| Compound | Space group | System | Functional | Remark | ΔP_min, lowest principal value of the transition-state elastic dipole tensor less the orientational average of the ground-state one (P > 0 for expansion) [eV] | Middle principal value of the elastic dipole difference between the transition state and the orientational average of the ground state, positive for expansion [eV] | Highest principal value of the activation elastic dipole tensor (saddle point minus orientation-averaged ground state, positive for expansion) [eV] |
|---|---|---|---|---|---|---|---|
| bcc elemental iron | - | vacancy-mediated Fe self-diffusion, path: a nearest-neighbour hop | RPBE | this method missed its lab check | -2.2 | 3.2 | 3.2 |
| beta-trisilicon tetranitride | - | interstitial Ar (Ar_i) diffusion, path: the lowest for long-range travel along one line, charge 0 | hybrid DFT (HSE06) | not checked against measurements | -0.8 | 0.2 | 0.2 |
| fcc iridium | - | vanadium–vacancy pair moving on the Ir sublattice, path: the lowest for long-range travel | RPBE | a rival form or path lies close; the same calculation in PBEsol missed its lab check | -0.3 | 5.0 | 16.1 |
| sapphire (aluminium oxide) | - | N–vacancy pair moving on the O sublattice, path: the lowest for long-range travel, charge -1 | hybrid DFT (HSE06) | a rival form or path lies close; a loosely converged saddle; not checked against measurements | 3.1 | 10.5 | 13.6 |
| bixbyite indium sesquioxide | Ia-3 | interstitial Ga (Ga_i) diffusion, path: the lowest for long-range travel, charge +3 | hybrid DFT (HSE06) | a rival form or path lies close; not checked against measurements | -13.8 | -0.1 | 1.6 |
| beta-gallia | - | interstitial Al (Al_i) diffusion, path: the lowest for long-range travel along one line, charge +3 | DFT (r2SCAN) | a rival form or path lies close; not checked against measurements | -9.7 | 4.1 | 6.1 |
| wurtzite zinc monoxide | P63mc | Na–vacancy pair moving on the Zn sublattice, path: the lowest for long-range travel within one plane, charge -3 | hybrid DFT (HSE06) | the pair may not be bound; a rival form or path lies close; not checked against measurements | -10.0 | -3.0 | 0.1 |
| monoclinic HfO2 | P21/c | F migration by the vacancy mechanism, path: the lowest for long-range travel within one plane, on O's site, paired with a vacancy of O, charge +3 | DFT (r2SCAN) | the pair may not be bound; a rival form or path lies close; not checked against measurements | -8.7 | -1.8 | 1.9 |
| alpha-quartz SiO2 | P3221 | Na migration by the interstitial mechanism, path: the lowest for long-range travel along one line, charge +1 | DFT-PBEsol | not checked against measurements | -2.1 | 0.3 | 2.5 |
| hexagonal close-packed elemental ruthenium | - | interstitial H (H_i) diffusion, path: the lowest for long-range travel along one line | DFT-PBEsol | this method missed its lab check | -1.1 | 3.7 | 3.7 |
| 4H-SiC | P63mc | Zr migration by the interstitial mechanism, path: the lowest for long-range travel within one plane, charge 0 | DFT (r2SCAN) | a change of spin could lower the barrier; the supercell may bias an open shell's anisotropy; not checked against measurements | -10.2 | 1.9 | 9.9 |
| cubic yttrium(III) oxide | - | interstitial H (H_i) diffusion, path: the lowest for long-range travel, charge +1 | hybrid DFT (HSE06) | not checked against measurements | -4.1 | -0.5 | 6.5 |
| wurtzite GaN | P63mc | W migration by the interstitial mechanism, path: the lowest for long-range travel within one plane, charge +3 | hybrid DFT (HSE06) | the supercell may bias an open shell's anisotropy; not checked against measurements | -6.0 | 2.4 | 9.6 |
| C54-titanium disilicide | - | P–vacancy pair moving on the Si sublattice, path: the lowest for long-range travel along one line | RPBE | a rival form or path lies close; not checked against measurements | -2.4 | 2.0 | 5.6 |
| cubic carbon | Fd-3m | interstitial O (O_i) diffusion, path: the lowest for long-range travel, charge 0 | DFT (r2SCAN) | this method missed its lab check | -18.1 | -14.3 | 32.3 |
| MnP-type NiSi | Pnma | Pt migration by the vacancy mechanism, path: the lowest for long-range travel along one line, on Ni's site, paired with a vacancy of Ni | RPBE | a rival form or path lies close; not checked against measurements | 0.4 | 3.6 | 6.1 |